Formula & Space group & System & Method & Remark & Result \\
\hline
chalcopyrite-type zinc tin antimonide & - & -0.75% biaxial strain in the (110) plane & SevenNet-0+D3(BJ) (machine-learned potential) & - & average volume per atom 31.2 Å3/atom \\
SrCuAgGeSSe3 & P1, triclinic & - & MACE-MPA-0 (machine-learned potential) & without LO-TO splitting & highest Γ-point phonon frequency 323 1/cm \\